We ran Boltzmann equation in r2SCAN on Ca2ZrTiSi2O10 in P-1 and found that its off-diagonal fraction κ_OD/κ_L at 300 K (BTE, r2SCAN) is 18.20 %, its ratio of largest to smallest principal lattice thermal conductivity at 300 K from the phonon Boltzmann equation at the r²SCAN level is 1.45, its lowest principal lattice thermal conductivity at 300 K from the phonon Boltzmann equation with r2SCAN force constants is 2.60 W m⁻¹ K⁻¹, its mean relative phonon linewidth at 300 K (r2SCAN) is 3.1 % and its mean κ_lat at T = 300 K obtained by solving the phonon Boltzmann equation with r2SCAN force constants is 3.29 W m⁻¹ K⁻¹.
We ran Boltzmann equation in r2SCAN+rVV10 on FeAl2S4 in P-3m1 and found that its off-diagonal fraction κ_OD/κ_L at 300 K (BTE, r2SCAN) is 1.64 % and its mean fractional phonon linewidth ⟨Γ/ω⟩ at T = 300 K from vdW-corrected r²SCAN is 2.6 %.
When ZnMgS2 in P-4m2 is calculated with Boltzmann equation in r2SCAN+rVV10, the off-diagonal fraction κ_OD/κ_L at 300 K (BTE, r2SCAN) is 0.54 %, the ratio of largest to smallest principal lattice thermal conductivity at 300 K from the phonon Boltzmann equation at the r²SCAN level is 1.24, the lowest principal lattice thermal conductivity at 300 K from the phonon Boltzmann equation with r2SCAN force constants is 15.45 W m⁻¹ K⁻¹, the mean ratio of phonon line width to phonon frequency at 300 K (DFT-BTE, r2SCAN) is 1.01 % and the average lattice thermal conductivity at 300 K (r2SCAN+rVV10) is 17.9 W m⁻¹ K⁻¹.
We ran Boltzmann equation in r2SCAN+rVV10 on Mg2Rb2Te3 in C2/c and found that its off-diagonal fraction κ_OD/κ_L at 300 K (BTE, r2SCAN) is 31.64 %, its ratio of largest to smallest principal lattice thermal conductivity at 300 K from the phonon Boltzmann equation at the r²SCAN level is 1.49, its lowest principal lattice thermal conductivity at 300 K from the phonon Boltzmann equation with r2SCAN force constants is 0.43 W m⁻¹ K⁻¹, its mean ratio of phonon line width to phonon frequency at 300 K (DFT-BTE, r2SCAN) is 2.93 % and its average lattice thermal conductivity at 300 K (r2SCAN+rVV10) is 0.539 W m⁻¹ K⁻¹.
When Ge3AsP2 in C2/m is calculated with Boltzmann equation in r2SCAN+D4, the off-diagonal fraction κ_OD/κ_L at 300 K (BTE, r2SCAN) is 0.27 %, the mean κ_lat at T = 300 K obtained by solving the phonon Boltzmann equation with r2SCAN force constants is 20.50 W m⁻¹ K⁻¹, the mean fractional phonon linewidth ⟨Γ/ω⟩ at T = 300 K from vdW-corrected r²SCAN is 0.3 %, the lowest principal lattice thermal conductivity at 300 K from the phonon Boltzmann equation with r2SCAN force constants is 2.14 W m⁻¹ K⁻¹ and the κ_lat anisotropy (most conductive over least conductive direction) at T = 300 K in r2SCAN with a dispersion correction is 19.1.
We ran Boltzmann equation in r2SCAN on CaB2C2 in I4/mcm and found that its off-diagonal fraction κ_OD/κ_L at 300 K (BTE, r2SCAN) is 1.00 %, its ratio of largest to smallest principal lattice thermal conductivity at 300 K from the phonon Boltzmann equation at the r²SCAN level is 3.15, its lowest principal lattice thermal conductivity at 300 K from the phonon Boltzmann equation with r2SCAN force constants is 14.42 W m⁻¹ K⁻¹, its mean relative phonon linewidth at 300 K (r2SCAN) is 0.5 % and its directionally averaged lattice contribution to the thermal conductivity at 300 K (DFT, r2SCAN) is 35.07 W m⁻¹ K⁻¹.
We ran Boltzmann equation in r2SCAN on Zn3V2O8 (zinc orthovanadate) in Cmce and found that its off-diagonal fraction κ_OD/κ_L at 300 K (BTE, r2SCAN) is 17.00 %, its ratio of largest to smallest principal lattice thermal conductivity at 300 K from the phonon Boltzmann equation at the r²SCAN level is 1.26, its lowest principal lattice thermal conductivity at 300 K from the phonon Boltzmann equation with r2SCAN force constants is 3.03 W m⁻¹ K⁻¹, its mean ratio of phonon line width to phonon frequency at 300 K (DFT-BTE, r2SCAN) is 3.90 % and its mean κ_lat at T = 300 K obtained by solving the phonon Boltzmann equation with r2SCAN force constants is 3.30 W m⁻¹ K⁻¹.
We ran Boltzmann equation in r2SCAN+rVV10 on SiTe (silicon monotelluride) in Cmc21 and found that its off-diagonal fraction κ_OD/κ_L at 300 K (BTE, r2SCAN) is 0.00 %, its κ_lat anisotropy (most conductive over least conductive direction) at T = 300 K in r2SCAN with a dispersion correction is 8.81, its lowest principal lattice thermal conductivity at 300 K from the phonon Boltzmann equation with r2SCAN force constants is 1.58 W m⁻¹ K⁻¹, its mean fractional phonon linewidth ⟨Γ/ω⟩ at T = 300 K from vdW-corrected r²SCAN is 0.8 % and its mean κ_lat at T = 300 K obtained by solving the phonon Boltzmann equation with r2SCAN force constants is 9.56 W m⁻¹ K⁻¹.
We ran Boltzmann equation in r2SCAN on Zn2CdS3 in Cc and found that its off-diagonal fraction κ_OD/κ_L at 300 K (BTE, r2SCAN) is 1.25 %, its ratio of largest to smallest principal lattice thermal conductivity at 300 K from the phonon Boltzmann equation at the r²SCAN level is 1.14, its lowest principal lattice thermal conductivity at 300 K from the phonon Boltzmann equation with r2SCAN force constants is 9.83 W m⁻¹ K⁻¹, its mean ratio of phonon line width to phonon frequency at 300 K (DFT-BTE, r2SCAN) is 1.40 % and its directionally averaged lattice contribution to the thermal conductivity at 300 K (DFT, r2SCAN) is 10.5 W m⁻¹ K⁻¹.
We ran Boltzmann equation in r2SCAN on InZn2AgS4 in I-42m and found that its off-diagonal fraction κ_OD/κ_L at 300 K (BTE, r2SCAN) is 2.73 %, its ratio of largest to smallest principal lattice thermal conductivity at 300 K from the phonon Boltzmann equation at the r²SCAN level is 1.10, its lowest principal lattice thermal conductivity at 300 K from the phonon Boltzmann equation with r2SCAN force constants is 3.54 W m⁻¹ K⁻¹, its mean ratio of phonon line width to phonon frequency at 300 K (DFT-BTE, r2SCAN) is 1.43 % and its mean κ_lat at T = 300 K obtained by solving the phonon Boltzmann equation with r2SCAN force constants is 3.76 W m⁻¹ K⁻¹.
When GeS2 in P42/nmc is calculated with Boltzmann equation in r2SCAN+D4, the off-diagonal fraction κ_OD/κ_L at 300 K (BTE, r2SCAN) is 1.00 %, the mean κ_lat at T = 300 K obtained by solving the phonon Boltzmann equation with r2SCAN force constants is 26.28 W m⁻¹ K⁻¹, the mean fractional phonon linewidth ⟨Γ/ω⟩ at T = 300 K from vdW-corrected r²SCAN is 0.8 %, the lowest principal lattice thermal conductivity at 300 K from the phonon Boltzmann equation with r2SCAN force constants is 1.13 W m⁻¹ K⁻¹ and the κ_lat anisotropy (most conductive over least conductive direction) at T = 300 K in r2SCAN with a dispersion correction is 34.54.
As measured, BeO (P63mc) has a thermal conductivity of 2.5 W/(cm K) (approximate). We ran Boltzmann equation in r2SCAN on wurtzite beryllium oxide in P63mc and found that its off-diagonal fraction κ_OD/κ_L at 300 K (BTE, r2SCAN) is 0.03 %, its lattice thermal conductivity anisotropy κ_max/κ_min at 300 K (r2SCAN) is 1.01, its smallest principal value of the lattice thermal conductivity tensor at 300 K calculated with the r²SCAN functional is 377.05 W m⁻¹ K⁻¹, its mean relative phonon linewidth at 300 K (r2SCAN) is 0.2 % and its mean κ_lat at T = 300 K obtained by solving the phonon Boltzmann equation with r2SCAN force constants is 379.65 W m⁻¹ K⁻¹.